{"compound": "amorphous-phase InGaZnO4", "system": "Ga atom (bonded to 4 O; to 5 O without the defect; 3.22 Å from the defect) at an O vacancy holding one H (charge -1; as H on metal; the missing O was bonded to 1 In, 1 Ga and 1 Zn; nearest metals Ga at 1.8 Å, Zn at 2.1 Å, In at 2.6 Å, Zn at 2.7 Å and Zn at 3.3 Å)", "method": "DFT-r2SCAN", "remark": "not checked against measurements; a learned potential made the glass; it may ionize in a larger cell; metals trap two of the electrons, and in HSE06 such forms are almost never as stable as charge +1; includes a lasting rearrangement of the glass; without the cell's charged background, about 0.2 eV higher per unit of positive charge; with the core hole its sign may differ", "initial-state contribution to the Ga 1s binding energy shift from the average over Ga atoms in the defect-free film [eV]": 0.24, "initial-state Ga 1s core-level shift (CLS) from the same atom's binding energy in the pristine structure [eV]": 0.33}
{"compound": "amorphous Ga-Zn oxide (Ga:Zn = 1:2)", "system": "Ga atom (bonded to 4 O; 3.69 Å from the defect) at interstitial H (charge +1; as a hydroxyl; nearest metals Ga at 2.4 Å, Zn at 2.5 Å, Zn at 2.6 Å, Ga at 2.8 Å and Zn at 3.1 Å)", "method": "DFT-r2SCAN", "remark": "not checked against measurements; a learned potential made the glass; without the cell's charged background, about 0.2 eV higher per unit of positive charge; with the core hole its sign may differ", "initial-state contribution to the Ga 1s binding energy shift from the average over Ga atoms in the defect-free film [eV]": 0.35, "initial-state Ga 1s core-level shift (CLS) from the same atom's binding energy in the pristine structure [eV]": 0.16}
{"compound": "amorphous indium gallium zinc oxide with an atomic ratio of In:Ga:Zn = 3:1:1", "system": "Ga atom (bonded to 4 O; to 5 O without the defect; 3.67 Å from the defect) at interstitial H (charge +1; as a hydroxyl; nearest metals In at 2.5 Å, In at 2.8 Å, In at 2.9 Å, In at 3.1 Å and In at 3.1 Å)", "method": "DFT-r2SCAN", "remark": "not checked against measurements; a learned potential made the glass; without the cell's charged background, about 0.2 eV higher per unit of positive charge; with the core hole its sign may differ", "initial-state contribution to the Ga 1s binding energy shift from the average over Ga atoms in the defect-free film [eV]": 0.12, "initial-state Ga 1s core-level shift (CLS) from the same atom's binding energy in the pristine structure [eV]": 0.35}
{"compound": "amorphous In-Ga-O with In:Ga = 2:1", "system": "Ga atom (neighbours O at 1.81, 1.83, 1.85 and 1.88 Å; nearest metal In at 3.20 Å; 3.94 Å from the defect) at an O vacancy (charge +2; the missing O was bonded to 3 In and 1 Ga; nearest metals Ga at 2.1 Å, In at 2.4 Å, In at 2.6 Å, Ga at 3.2 Å and In at 3.3 Å)", "method": "DFT-r2SCAN", "remark": "not checked against measurements; a learned potential made the glass; without the cell's charged background, about 0.2 eV higher per unit of positive charge; with the core hole its sign may differ", "initial-state contribution to the Ga 1s binding energy shift from the average over Ga atoms in the defect-free film [eV]": -0.19, "initial-state Ga 1s core-level shift (CLS) from the same atom's binding energy in the pristine structure [eV]": -0.43}
{"compound": "amorphous Ga-Zn oxide (Ga:Zn = 5:1)", "system": "Ga atom (bonded to 5 O; 3.42 Å from the defect) at an O vacancy holding one H (charge -1; as H on metal; the missing O was bonded to 3 Ga; nearest metals Ga at 1.5 Å, Ga at 1.7 Å, Ga at 2.1 Å, Ga at 3.2 Å and Ga at 3.4 Å)", "method": "DFT-r2SCAN", "remark": "not checked against measurements; a learned potential made the glass; metals trap two of the electrons, and in HSE06 such forms are almost never as stable as charge +1; without the cell's charged background, about 0.2 eV higher per unit of positive charge; with the core hole its sign may differ", "initial-state contribution to the Ga 1s binding energy shift from the average over Ga atoms in the defect-free film [eV]": -0.18, "initial-state Ga 1s core-level shift (CLS) from the same atom's binding energy in the pristine structure [eV]": -0.03}
{"compound": "amorphous Ga-Zn-O with Ga:Zn = 1:1", "system": "Ga atom (bonded to 4 O; 2.90 Å from the defect) at interstitial H (charge +1; as a hydroxyl; nearest metals Ga at 2.4 Å, Ga at 2.4 Å, Ga at 2.9 Å, Ga at 3.1 Å and Ga at 3.7 Å)", "method": "DFT-r2SCAN", "remark": "not checked against measurements; a learned potential made the glass; without the cell's charged background, about 0.2 eV higher per unit of positive charge; with the core hole its sign may differ", "initial-state contribution to the Ga 1s binding energy shift from the average over Ga atoms in the defect-free film [eV]": -0.07, "initial-state Ga 1s core-level shift (CLS) from the same atom's binding energy in the pristine structure [eV]": 0.13}
{"compound": "amorphous-phase Ga2O3", "system": "Ga atom (bonded to 5 O; 3.59 Å from the defect) at an O vacancy holding one H (charge -1; as H on metal; the missing O was bonded to 3 Ga; nearest metals Ga at 1.6 Å, Ga at 1.9 Å, Ga at 2.4 Å, Ga at 3.2 Å and Ga at 3.5 Å)", "method": "DFT-r2SCAN", "remark": "not checked against measurements; a learned potential made the glass; metals trap two of the electrons, and in HSE06 such forms are almost never as stable as charge +1; without the cell's charged background, about 0.2 eV higher per unit of positive charge; with the core hole its sign may differ", "initial-state contribution to the Ga 1s binding energy shift from the average over Ga atoms in the defect-free film [eV]": -0.39, "initial-state Ga 1s core-level shift (CLS) from the same atom's binding energy in the pristine structure [eV]": -0.19}
{"compound": "amorphous indium gallium zinc oxide with an atomic ratio of In:Ga:Zn = 10:1:1", "system": "Ga atom (with a share of the trapped electrons; neighbours O at 1.85 and 1.86 Å; nearest metal In at 2.90 Å; 2.86 Å from the defect) at an O vacancy holding one H (charge -1; as H on metal; the missing O was bonded to 3 In; nearest metals In at 2.1 Å, In at 2.2 Å, In at 2.4 Å, Ga at 2.9 Å and In at 3.5 Å)", "method": "DFT-r2SCAN", "remark": "not checked against measurements; a learned potential made the glass; it may ionize in a larger cell; metals trap two of the electrons, and in HSE06 such forms are almost never as stable as charge +1; includes a lasting rearrangement of the glass; without the cell's charged background, about 0.2 eV higher per unit of positive charge; with the core hole its sign may differ", "initial-state contribution to the Ga 1s binding energy shift from the average over Ga atoms in the defect-free film [eV]": 0.21, "initial-state Ga 1s core-level shift (CLS) from the same atom's binding energy in the pristine structure [eV]": 0.06}
{"compound": "amorphous indium gallium zinc oxide with an atomic ratio of In:Ga:Zn = 2:1:1", "system": "Ga atom (bonded to 5 O; 3.54 Å from the defect) at interstitial H (charge -1; as a hydroxyl; nearest metals In at 2.8 Å, In at 2.8 Å, In at 2.9 Å, In at 3.0 Å and In at 3.1 Å)", "method": "DFT-r2SCAN", "remark": "not checked against measurements; a learned potential made the glass; it may ionize in a larger cell; metals trap two of the electrons, and in HSE06 such forms are almost never as stable as charge +1; includes a lasting rearrangement of the glass; without the cell's charged background, about 0.2 eV higher per unit of positive charge; with the core hole its sign may differ", "initial-state contribution to the Ga 1s binding energy shift from the average over Ga atoms in the defect-free film [eV]": 0.14, "initial-state Ga 1s core-level shift (CLS) from the same atom's binding energy in the pristine structure [eV]": 0.14}
{"compound": "amorphous Ga-Zn-O with Ga:Zn = 2:1", "system": "Ga atom (bonded to 4 O; 3.99 Å from the defect) at interstitial H (charge -1; as H on metal; nearest metals Ga at 1.6 Å, Ga at 1.9 Å, Ga at 2.6 Å, Zn at 2.7 Å and Zn at 3.2 Å)", "method": "DFT-r2SCAN", "remark": "not checked against measurements; a learned potential made the glass; usually not the lowest form at this charge; without the cell's charged background, about 0.2 eV higher per unit of positive charge; with the core hole its sign may differ", "initial-state contribution to the Ga 1s binding energy shift from the average over Ga atoms in the defect-free film [eV]": 0.64, "initial-state Ga 1s core-level shift (CLS) from the same atom's binding energy in the pristine structure [eV]": -0.04}
{"compound": "amorphous In-Ga-Zn oxide (In:Ga:Zn = 1:3:2)", "system": "Ga atom (neighbours O at 1.83, 1.84 and 1.84 Å; H at 1.57 Å; nearest metal Ga at 3.07 Å; 1.57 Å from the defect) at an O vacancy holding two H (charge +2; as one H on metal and a hydroxyl; the missing O was bonded to 2 Ga and 1 Zn; nearest metals Ga at 1.7 Å, Zn at 1.9 Å, Ga at 2.5 Å, Ga at 3.1 Å and In at 3.5 Å)", "method": "DFT-r2SCAN", "remark": "not checked against measurements; a learned potential made the glass; without the cell's charged background, about 0.2 eV higher per unit of positive charge; with the core hole its sign may differ", "initial-state contribution to the Ga 1s binding energy shift from the average over Ga atoms in the defect-free film [eV]": -0.01, "initial-state Ga 1s core-level shift (CLS) from the same atom's binding energy in the pristine structure [eV]": 0.20}
{"compound": "amorphous indium gallium zinc oxide with an atomic ratio of In:Ga:Zn = 5:1:3", "system": "Ga atom (bonded to 4 O; 3.25 Å from the defect) at interstitial H (charge +1; as a hydroxyl; nearest metals Ga at 2.4 Å, Zn at 2.5 Å, Zn at 2.6 Å, Zn at 3.1 Å and Ga at 3.2 Å)", "method": "DFT-r2SCAN", "remark": "not checked against measurements; a learned potential made the glass; includes a lasting rearrangement of the glass; without the cell's charged background, about 0.2 eV higher per unit of positive charge; with the core hole its sign may differ", "initial-state contribution to the Ga 1s binding energy shift from the average over Ga atoms in the defect-free film [eV]": 0.52, "initial-state Ga 1s core-level shift (CLS) from the same atom's binding energy in the pristine structure [eV]": -0.08}
{"compound": "amorphous In-Ga oxide (In:Ga = 1:1)", "system": "Ga atom (bonded to 4 O; 3.91 Å from the defect) at an O vacancy holding two H (charge +2; as one H on metal and a hydroxyl; the missing O was bonded to 1 In and 2 Ga; nearest metals Ga at 1.8 Å, Ga at 1.9 Å, In at 2.4 Å, Ga at 3.4 Å and In at 3.8 Å)", "method": "DFT-r2SCAN", "remark": "not checked against measurements; a learned potential made the glass; without the cell's charged background, about 0.2 eV higher per unit of positive charge; with the core hole its sign may differ", "initial-state contribution to the Ga 1s binding energy shift from the average over Ga atoms in the defect-free film [eV]": 0.15, "initial-state Ga 1s core-level shift (CLS) from the same atom's binding energy in the pristine structure [eV]": -0.02}
{"compound": "amorphous In-Ga oxide (In:Ga = 3:1)", "system": "Ga atom (bonded to 4 O; 3.44 Å from the defect) at interstitial H (charge +1; as a hydroxyl; nearest metals In at 2.4 Å, Ga at 2.6 Å, In at 2.7 Å, In at 2.9 Å and Ga at 3.2 Å)", "method": "DFT-r2SCAN", "remark": "not checked against measurements; a learned potential made the glass; without the cell's charged background, about 0.2 eV higher per unit of positive charge; with the core hole its sign may differ", "initial-state contribution to the Ga 1s binding energy shift from the average over Ga atoms in the defect-free film [eV]": -0.04, "initial-state Ga 1s core-level shift (CLS) from the same atom's binding energy in the pristine structure [eV]": 0.06}
{"compound": "amorphous indium gallium zinc oxide with an atomic ratio of In:Ga:Zn = 2:2:1", "system": "Ga atom (bonded to 5 O; to 4 O without the defect; 3.98 Å from the defect) at interstitial H (charge -1; as H on metal; nearest metals Zn at 1.6 Å, In at 2.0 Å, In at 3.3 Å, Ga at 3.4 Å and In at 3.6 Å)", "method": "DFT-r2SCAN", "remark": "not checked against measurements; a learned potential made the glass; usually not the lowest form at this charge; includes a lasting rearrangement of the glass; without the cell's charged background, about 0.2 eV higher per unit of positive charge; with the core hole its sign may differ", "initial-state contribution to the Ga 1s binding energy shift from the average over Ga atoms in the defect-free film [eV]": 0.07, "initial-state Ga 1s core-level shift (CLS) from the same atom's binding energy in the pristine structure [eV]": -0.18}
{"compound": "amorphous indium gallium zinc oxide with an atomic ratio of In:Ga:Zn = 3:2:1", "system": "Ga atom (bonded to 4 O; 3.38 Å from the defect) at interstitial H (charge +1; as a hydroxyl; nearest metals In at 2.5 Å, In at 2.7 Å, In at 2.7 Å, In at 2.9 Å and Ga at 2.9 Å)", "method": "DFT-r2SCAN", "remark": "not checked against measurements; a learned potential made the glass; without the cell's charged background, about 0.2 eV higher per unit of positive charge; with the core hole its sign may differ", "initial-state contribution to the Ga 1s binding energy shift from the average over Ga atoms in the defect-free film [eV]": 0.09, "initial-state Ga 1s core-level shift (CLS) from the same atom's binding energy in the pristine structure [eV]": 0.04}
{"compound": "amorphous indium gallium zinc oxide with an atomic ratio of In:Ga:Zn = 4:1:1", "system": "Ga atom (bonded to 4 O; to 5 O without the defect; 2.85 Å from the defect) at interstitial H (charge +1; as a hydroxyl; nearest metals Ga at 2.4 Å, In at 2.7 Å, In at 2.7 Å, Ga at 2.9 Å and Ga at 3.1 Å)", "method": "DFT-r2SCAN", "remark": "not checked against measurements; a learned potential made the glass; without the cell's charged background, about 0.2 eV higher per unit of positive charge; with the core hole its sign may differ", "initial-state contribution to the Ga 1s binding energy shift from the average over Ga atoms in the defect-free film [eV]": -0.09, "initial-state Ga 1s core-level shift (CLS) from the same atom's binding energy in the pristine structure [eV]": 0.07}
{"compound": "amorphous In-Ga-O with In:Ga = 1:5", "system": "Ga atom (bonded to 4 O; 3.33 Å from the defect) (the higher in shift of 2 such) at an O vacancy (charge +2; the missing O was bonded to 3 Ga; nearest metals Ga at 2.0 Å, Ga at 2.1 Å, Ga at 2.5 Å, In at 3.0 Å and Ga at 3.3 Å)", "method": "DFT-r2SCAN", "remark": "not checked against measurements; a learned potential made the glass; without the cell's charged background, about 0.2 eV higher per unit of positive charge; with the core hole its sign may differ", "initial-state contribution to the Ga 1s binding energy shift from the average over Ga atoms in the defect-free film [eV]": 0.33, "initial-state Ga 1s core-level shift (CLS) from the same atom's binding energy in the pristine structure [eV]": 0.19}
{"compound": "amorphous indium gallium zinc oxide with an atomic ratio of In:Ga:Zn = 4:2:3", "system": "Ga atom (with a share of the trapped electrons; neighbours O at 1.84, 1.90 and 2.01 Å; nearest metal Zn at 2.54 Å; 1.53 Å from the defect) at an O vacancy (charge 0; the missing O was bonded to 1 In, 1 Ga and 1 Zn; nearest metals Ga at 1.5 Å, Zn at 1.6 Å, In at 2.1 Å, In at 3.2 Å and In at 3.4 Å)", "method": "DFT-r2SCAN", "remark": "not checked against measurements; a learned potential made the glass; with the core hole its sign may differ", "initial-state contribution to the Ga 1s binding energy shift from the average over Ga atoms in the defect-free film [eV]": 0.34, "initial-state Ga 1s core-level shift (CLS) from the same atom's binding energy in the pristine structure [eV]": 0.29}
{"compound": "amorphous indium gallium zinc oxide with an atomic ratio of In:Ga:Zn = 1:2:1", "system": "Ga atom (bonded to 5 O; 3.75 Å from the defect) at an O vacancy (charge 0; the missing O was bonded to 1 In and 2 Ga; nearest metals In at 1.6 Å, Ga at 1.7 Å, Ga at 2.1 Å, Ga at 3.5 Å and Ga at 3.7 Å)", "method": "DFT-r2SCAN", "remark": "not checked against measurements; a learned potential made the glass; with the core hole its sign may differ", "initial-state contribution to the Ga 1s binding energy shift from the average over Ga atoms in the defect-free film [eV]": -0.27, "initial-state Ga 1s core-level shift (CLS) from the same atom's binding energy in the pristine structure [eV]": 0.03}
{"compound": "amorphous In-Ga-Zn oxide (In:Ga:Zn = 1:1:2)", "system": "Ga atom (neighbours O at 1.87, 1.90, 1.93, 1.97 and 2.18 Å; nearest metal In at 2.94 Å; 2.25 Å from the defect) at interstitial H (charge +1; as a hydroxyl; nearest metals Ga at 2.3 Å, Zn at 2.4 Å, Zn at 2.5 Å, Zn at 2.6 Å and In at 3.1 Å)", "method": "DFT-r2SCAN", "remark": "not checked against measurements; a learned potential made the glass; without the cell's charged background, about 0.2 eV higher per unit of positive charge; with the core hole its sign may differ", "initial-state contribution to the Ga 1s binding energy shift from the average over Ga atoms in the defect-free film [eV]": 0.20, "initial-state Ga 1s core-level shift (CLS) from the same atom's binding energy in the pristine structure [eV]": 0.56}
{"compound": "amorphous indium gallium zinc oxide with an atomic ratio of In:Ga:Zn = 2:1:2", "system": "Ga atom (bonded to 4 O; to 5 O without the defect; 2.14 Å from the defect) at an O vacancy holding one H (charge +1; as H on metal; the missing O was bonded to 1 In and 2 Ga; nearest metals Ga at 2.1 Å, Ga at 2.4 Å, In at 2.7 Å, Zn at 3.2 Å and Zn at 3.2 Å)", "method": "DFT-r2SCAN", "remark": "not checked against measurements; a learned potential made the glass; without the cell's charged background, about 0.2 eV higher per unit of positive charge; with the core hole its sign may differ", "initial-state contribution to the Ga 1s binding energy shift from the average over Ga atoms in the defect-free film [eV]": 0.10, "initial-state Ga 1s core-level shift (CLS) from the same atom's binding energy in the pristine structure [eV]": 0.47}